derived from VASP (r2SCAN) and from the RPA on formation and cohesion (on r2SCAN's orbitals) gives nantokite (cuprous chloride) a RPA formation energy minus that of the density functional of -0.08 eV/atom.
r2SCAN predicts that BaMoAgP3 (space group Pm) has a mass per unit volume of 5.46 g/cc, an E_hull (compound itself excluded from the hull) of 75 meV atom⁻¹, a crystal binding energy relative to isolated atoms of 4.11 eV/atom and a total DOS at the Fermi energy of 0.22 per eV per atom.
r2SCAN gives Cu3SiO3 (space group #17) a cell volume per atom of 13.6 Å3/atom.
r2SCAN+DMFT on the frontier bands at 600 K, paramagnetic predicts that CaTi2O4 (space group #63) has a paramagnetic band gap from DMFT on the frontier bands of 1.8 eV and a persistent on-site moment m_loc with the frontier bands treated in DMFT of 1 μB.